DFT results

H/Si(100)-(2×1) at 1 ML coverage (one H on each dimerized Si), band of the bend of CH bonded to two C and Ru (mixed with the C-C stretch of CH bonded to two C and Ru; skeletal bend at CH bonded to two C and Ru; the highest in wavenumber of 6 such; 2 modes per cell) at the reacting site after the step Si-H* + RuCp2 → Si-Ru(C5H5)* + CpH, 1.2 nm² cell; DFT (PBEsol) (remark: not checked against measurements; the product may have lower forms); IR intensity per cell with the field normal to the surface: 0.3 km/mol
amorphous SiO2 with 4.1 OH per nm², band of the torsion of OH bonded to Si (mixed with the symmetric N-C stretch of CH3 bonded to N; the higher in wavenumber of 2 such; one mode per cell) at the reacting site after the step O-H* + SiMe2(NMe2)2 → O-SiMe(NMe2)2* + CH4, 1.5 nm² cell; r²SCAN+rVV10 (remark: not checked against measurements; one small patch, and a learned potential made the glass; the product may have lower forms); IR intensity per cell with the field normal to the surface: 8.0 km/mol